{"formula": "rhombohedral Ti4V2Mo", "sg": "R-3m", "xc": "DFT (r2SCAN)", "remark": "metallic, and in good metals electrons carry most of the heat", "K/μ": 2.74, "P-wave velocity V_P [km s⁻¹]": 5.78, "shear-wave speed c_s [km s⁻¹]": 2.86, "average speed of sound [km s⁻¹]": 3.21, "Θ_D [K]": 380, "theoretical minimum κ_L [W/(m K)]": 1.0}
{"formula": "CdCN3H6I3", "sg": "Cc", "xc": "r2SCAN+rVV10", "shear modulus [GPa]": 4.4, "elastic modulus (E) [GPa]": 11.6, "Poisson ratio": 0.33, "theoretical density [g/cc]": 3.54, "bulk modulus (K) [GPa]": 11.1, "universal anisotropy factor A_U": 1.6}
{"formula": "hexagonal Y4CuC2S", "sg": "P-6m2", "xc": "DFT (r2SCAN)", "interband ε_2 averaged over 800–2500 nm": 6.4}
{"formula": "tetragonal Hf4RhIn", "sg": "P4/mmm", "xc": "DFT (r2SCAN)", "DOS at E_F with SOC [per eV per atom]": 0.57}
{"formula": "CaLa2Pt9", "sg": "R-3m", "xc": "DFT (r2SCAN)", "Ca 3d partial density of states at the Fermi level per eV per Ca atom": 0.19, "La 5d partial density of states at the Fermi level per eV per La atom": 0.33, "La 4f partial density of states at the Fermi level per eV per La atom": 0.052, "Pt 5d partial density of states at the Fermi level per eV per Pt atom": 0.71}
{"formula": "tetragonal Cu5SeS2", "sg": "I4/mmm", "xc": "r2SCAN+rVV10", "calculated band gap E_g [eV]": 0.00}
{"formula": "Ba6Bi3O", "sg": "Cmc21", "xc": "r2SCAN+rVV10", "average Bader charge of Ba [e]": 1.23, "average Bader charge of Bi [e]": -1.97, "average Bader charge of O [e]": -1.48}
{"formula": "monoclinic CaYPd", "sg": "C2/m", "xc": "DFT (r2SCAN)", "closest Y–Pd contact distance [Å]": 2.87, "closest Ca–Pd contact distance [Å]": 2.95}
{"formula": "FeNiPt", "sg": "Cc", "xc": "DFT (r2SCAN)", "average Bader charge of Fe [e]": 0.72, "average Bader charge of Ni [e]": 0.08, "average Bader charge of Pt [e]": -0.81}
{"formula": "hexagonal Cu2ZrIn", "sg": "P63/mmc", "xc": "DFT (r2SCAN)", "real part of the relative permittivity at 633 nm": 8.8, "ε_2 at 633 nm": 29}
{"formula": "orthorhombic Sr6Zn5Al", "sg": "Cmmm", "xc": "DFT (r2SCAN)", "volume [Å³ per atom]": 29.7}
{"formula": "tetragonal Fr3OsO4", "sg": "I4/mmm", "xc": "DFT (r2SCAN)", "valence band effective density of states N_v at 300 K [cm^-3]": 2.2e+20, "splitting between the top valence band and the next same-spin band [eV]": 0.09, "separation of the valence-band edges of the two spin channels [eV]": 1.71}
{"formula": "tetragonal YHf2Pt2", "sg": "I4/mmm", "xc": "DFT (r2SCAN)", "colour parameter L*": 73, "a* coordinate in CIELAB color space": -2, "b* value": 9, "C*_ab": 9}
{"formula": "Bi2Se2S", "sg": "R3m", "xc": "r2SCAN shifted to the HSE06 gap+SOC", "calculated offset of the absorption onset above the band gap [eV]": 0.12, "optical absorption edge at 10 μm⁻¹ (direct transitions only) [eV]": 1.43, "direct contribution to the absorption coefficient at 589 nm [per μm]": 41, "ideal solar conversion efficiency of a 0.5 micron thick PV cell without phonon-assisted absorption [%]": 10.6}
{"formula": "BaLa2WO7", "sg": "P21/c", "xc": "DFT (r2SCAN)", "single-crystal elastic constant C46 [GPa]": -2.3}
{"formula": "monoclinic Ba3SrAu", "sg": "Cm", "xc": "DFT (r2SCAN)", "plasma energy ħω_p [eV]": 1.21, "rms band velocity at the Fermi level [×10⁵ m/s]": 2.02, "ρλ [×10⁻¹⁶ Ω m²]": 75.0, "lowest Drude plasma frequency [eV]": 0.91, "largest intraband plasma frequency [eV]": 1.37, "resistivity–mean free path product along the best axis [×10⁻¹⁶ Ω m²]": 62.8}